Simulation summary

With PBE0-D3(BJ)//ωB97X-D3(BJ), we obtain for the entrance-channel complex of the gas-phase MoOF4 + SiH3OH → MoO(OSiH3)F3 + HF reaction (singlet; second reactant: a molecular model of a lone silanol, in its smallest model; surface modeled: silica) (remark: not checked against measurements) an enthalpy at 298 K relative to the separated reactants of -57.8 kJ/mol.
Calculations on O on the P site (O_P) in c-BP with r²SCAN with HSE06 band edges (remark: a lower state may be missing; a charge may not be stable; this method missed its lab check) yield a lowest stable charge of -1 e.
With transition-state theory on optB88-vdW//r²SCAN+rVV10, we obtain for tricarbonyl(trimethylenemethane)ruthenium adsorbed on a full inhibitor layer of acetic acid (bound by AcOH + NH2* → C2H3O2* + NH3; 4.3 per nm²) on amorphous Si3N4 with 4.3×10¹⁴ cm⁻² NH2 and 4.3×10¹⁴ cm⁻² NH (1.16 nm² surface unit cell) (remark: not checked against measurements; one patch of a glass that a learned potential made; the slab has a lower form; with estimated vibrations) a Arrhenius activation energy of molecular desorption (250 °C) of 0.71 eV, a log10 of the rate constant of molecular desorption in s⁻¹ (150 °C) of 9.0, a log10 of the rate constant of molecular desorption in s⁻¹ (250 °C) of 10.7 and a log10 of the rate constant of molecular desorption in s⁻¹ (350 °C) of 11.8.
Calculations on the gas-phase dissociative electron attachment e⁻ + GeHMe → GeMe⁻ + H with CCSD(T)//ωB97X-D3(BJ) (remark: not checked against measurements) yield a thermochemical threshold energy at 0 K of 2.09 eV.
With scalar-relativistic r²SCAN, we obtain for an isolated pair of neutral Sc and Ir atoms (lowest electronic state found, relative to the separate atoms) (remark: not checked against measurements) an interaction energy (0.3 Å apart) of 9128.8 eV, an interaction energy (0.35 Å apart) of 6112.7 eV, an interaction energy (0.4 Å apart) of 4193.4 eV, an interaction energy (0.45 Å apart) of 2943.4 eV, an interaction energy (0.5 Å apart) of 2120.3 eV and an interaction energy (0.6 Å apart) of 1170.7 eV.
Calculations on Ga on Te's site in alpha-TeO2 in P41212 with HSE (remark: a lower state may be missing; the carriers may be the host's own; a charge may not be stable; the host's gap may be too narrow) yield a transition level above valence band (-1/-3) of 3.68 eV and a transition level below conduction band (-1/-3) of 0.52 eV.
With rev-vdW-DF2, we obtain for SiCl3 adsorbed on W(110) (remark: some starts fell apart, so it may be short-lived) a shortest bond from adsorbate Cl to surface W of 2.60 Å, a shortest bond from adsorbate Si to surface W of 2.45 Å and a longest Cl-Si bond length within the adsorbate of 2.23 Å.
With HSE, we obtain for interstitial hydrogen close to the interface of o-Hf0.5Zr0.5O2(100) with amorphous SiO2 (2.7 Å inside a-SiO2 from interface 2, coordinated by 1 O (q = +1) or by 1 Si and 1 Zr (q = -1)) (remark: one site in one model; its depth differs with its charge) a net spin moment (charge state -1) of 0.00 μB, a length of the H atom's shortest bond, to Si (charge state -1) of 1.623 Å and an intrinsic atomic orbital (IAO) charge of the H atom (charge state -1) of -0.28 e.
With transition-state theory on rev-vdW-DF2//r²SCAN+rVV10, we obtain for the reaction O-H* + Mo(NtBu)2(NMe2)2 → O-Mo(NtBu)2(NMe2)* + HNMe2 (Mo(NtBu)2(NMe2)2 = bis(tert-butylimido)bis(dimethylamido)molybdenum) on methylated amorphous SiO2 with 2.8 Si-CH3/nm² and 1.4 OH/nm² (model of SiOCH) (lateral cell area 1.45 nm², under 10 Pa of gas) (remark: this method missed its lab check on sticking probabilities; one patch of a glass that a learned potential made; the slab may have a lower form) a log10 of the net rate per site in s⁻¹, ignoring competing reactions (150 °C) of 4.1, a log10 of the net rate per site in s⁻¹, ignoring competing reactions (250 °C) of 3.4, a log10 of the net rate per site in s⁻¹, ignoring competing reactions (350 °C) of 2.3 and a log10 of the net rate per site in s⁻¹, ignoring competing reactions (450 °C) of 1.5.
Calculations on the reaction Br* + H* → HBr(g) (recombinative desorption) at the two atoms of the upper terrace's last dimer (Ge-Br and Ge-H) on otherwise H-covered Si(001)-2×1 with rebonded SB steps (4.73 nm² cell) with transition-state theory on HSE06-D3(BJ)//r²SCAN+rVV10 (remark: r2SCAN+rVV10 missed its lab check on barriers; a lower path may exist; the products lie above the transition state; the saddle may be that of another motion) yield a log10 of the rate constant of crossing the barrier in s⁻¹ (400 °C) of -0.7, a log10 of the rate constant of crossing the barrier in s⁻¹ (600 °C) of 2.8, a log10 of the rate constant of crossing the barrier in s⁻¹ (800 °C) of 5.0 and a log10 of the rate constant of crossing the barrier in s⁻¹ (1000 °C) of 6.5.
Calculations on one HF molecule in amorphous SiBCN with 8% H (modelled as Si28B24N54C8H10) (at one cell's bottleneck, centred 2.46 Å from the nearest atom of the undisturbed glass, closest contact H to C 1.97 Å) with r²SCAN on r²SCAN+rVV10 geometries (remark: not checked against measurements; the glass is a bond-switching model; for the intact gas, which may also react with the glass; the gas reacts beyond the saddle) yield a barrier to permeation (highest point of the easiest path through the glass, relative to the free gas) of 0.03 eV and a barrier to diffusion (highest point of the easiest path through the glass, relative to the lowest site) of 0.74 eV.
With r²SCAN + defect scattering theory, we obtain for Hf on Nb's site in Nb in Im-3m a residual resistivity in the dilute limit of 1.01 μΩ cm per at.%.
Calculations on the reaction RuOF4(g) + (CH3)2NNH2(g) → Ru(s) + CF2O(g) + HCN(g) + 5/2 H2(g) + 1/2 N2(g) + 2 HF(g) with rev-vdW-DF2 (remark: this method missed its lab check, putting depositions too far uphill) yield an electronic reaction energy of -1.30 eV, a reaction free energy with each gas at 1 bar (200 °C) of -5.21 eV, a reaction free energy with each gas at 1 bar (300 °C) of -5.88 eV and a reaction free energy with each gas at 1 bar (400 °C) of -6.56 eV.
With HISS, we obtain for a Ge dangling bond (backed by two Si and one Ge) near the interface of SiO2 on relaxed Si0.5Ge0.5(001) (0.9 Å into the Si0.5Ge0.5 from interface 1, total charge 0, reaction: Ge• + HF → Ge-F + H) (remark: one path at one site in one model; the released atom ends up bonded, not free; not checked against measurements) an energy of the initial state relative to the neutral dangling bond alone and HF in the gas of -0.13 eV, an energy of the transition state relative to the neutral dangling bond alone and HF in the gas of 1.40 eV and a reaction energy from separated reactants to separated products of 1.02 eV.
Calculations on interstitial Mo (Mo_i) in monoclinic HfO2 (net spin moment: 1 μB for charge +3, 2 μB for charge +2, metastable defect configuration for charge +3) with HISS (remark: the host also self-traps holes; such values missed their lab check) yield an emission width at 0 K (hole capture at charge +2) of 0.54 eV.
With HSE, we obtain for an O vacancy in amorphous In-Ga oxide (In:Ga = 2:1) (180-atom sample no. 8) (remark: a learned potential made the glass; not checked against measurements; the RPA puts such levels lower in energy) a transition level below conduction band (+2/0, between each charge's most stable site) of -0.61 eV.
With B2GP-PLYP-D3(BJ)//ωB97X-D3(BJ), we obtain for gaseous MoO2Cl(OH) (name: chloro(hydroxo)dioxomolybdenum) (remark: not checked against measurements) an adiabatic ionization energy of 11.52 eV, a vertical electron affinity of 0.75 eV, an adiabatic electron affinity of 1.87 eV and an anion vertical detachment energy of 2.56 eV.
Calculations on an In atom (with a share of the trapped electrons; neighbours O at 2.08, 2.09, 2.18 and 2.25 Å; nearest metal In at 3.03 Å; 5.25 Å from the defect) at interstitial H (charge -1; as a hydroxyl; nearest metals In at 2.6 Å, In at 2.6 Å, In at 2.8 Å, In at 2.9 Å and In at 3.0 Å) in In-Ga-Zn oxide (amorphous, 10:1:1 metal atomic ratio) with r²SCAN (remark: not checked against measurements; a learned potential made the glass; it may ionize in a larger cell; metals trap two of the electrons, and in HSE06 such forms are almost never as stable as charge +1; includes a lasting rearrangement of the glass; without the cell's charged background, about 0.2 eV higher per unit of positive charge; with the core hole its sign may differ) yield an initial-state In 1s binding-energy shift (relative to its element's mean in the defect-free film) of 0.41 eV and an initial-state In 1s binding-energy shift (relative to the same atom without the defect) of 0.28 eV.
With PBE0-D3(BJ)/SMD//B3LYP-D4 with 12 explicit outer waters, we obtain for the reaction [RuO(O2)(OH)2(H2O)] + H2O2 ⇌ [RuO(HO2)(O2)(OH)(H2O)2] in aqueous solution (ligand, in any protonation state: peroxide) (remark: not checked against measurements, and ωB97M-V/SMD's mean absolute error on binding constants is 1.8 log units; a ligand is largely a radical, so the oxidation state is only formal) a log10 of the equilibrium constant at 25 °C of 0.9.
With GGA-PBEsol, we obtain for Ag on the Si site at the (110) twin boundary in MnP-type NiSi (0.68 nm² per solute atom) (remark: not checked against measurements; the fracture surfaces are metastable) a Rice-Wang change in the work of separation per solute atom (negative if embrittling) (solute left where the cleavage finds it) of -0.43 eV.
Calculations on N at the Σ5 (001) twist grain boundary in bcc Mo (one solute atom per 0.99 nm²) with r²SCAN (remark: only its sign was checked against measurements) yield a Rice-Wang change in the work of separation per solute atom (negative if embrittling) (solute left where the cleavage finds it) of -0.08 eV and a change in the work of separation per area (solute left where the cleavage finds it) of -0.01 J/m².
Calculations on the etch step H2O2(g) → H2O (near the surface, with no covalent bond to it) + O (on its neighbour Si and the site's own Si), with the surface's Si-Si (the named bond) parted (the first reaction of H2O2 near the Si-Si back bond of (*Si)3SiH) on Si(111), with one H on each top Si atom (1.15 nm² cell) with rev-vdW-DF2//r²SCAN+rVV10 (remark: r2SCAN+rVV10 missed its lab check on barriers; a structure isn't fully relaxed; another bond may react more easily) yield an activation barrier (from the adsorbed state) of 0.80 eV, a transition-state energy (relative to the separated reactants) of 0.63 eV, a reverse barrier of 4.91 eV and an overall barrier (largest rise from any state to a later one) of 0.80 eV.
With HSE06-D3(BJ)//r²SCAN+rVV10, we obtain for the reaction Ta(NMe2)5 → Ta(NMe2)4* + NMe2* (with further changes of bonds; Ta(NMe2)5 = pentakis(dimethylamido)tantalum) on Cu2O(100) with 5.6 bridging OH per nm² (a model of copper's native oxide) (1.43 nm² cell) (remark: r2SCAN+rVV10 missed its lab check on barriers; the saddle may be that of another motion) an activation barrier (from the adsorbed state) of 0.67 eV and a transition-state energy (relative to the separated reactants) of -0.64 eV.
With HSE, we obtain for Cu on the C site (Cu_C) in 4H-SiC (site 2a, first coordination shell 4 × Si, average site–Si distance 1.89 Å) (remark: less sure for a partly filled d or f shell; the host's gap may be too narrow; this method missed its lab check) a transition level above valence band (+1/0) of 1.80 eV, a transition level below conduction band (+1/0) of 1.34 eV, a transition level above valence band (0/-1) of 2.53 eV and a transition level below conduction band (0/-1) of 0.61 eV.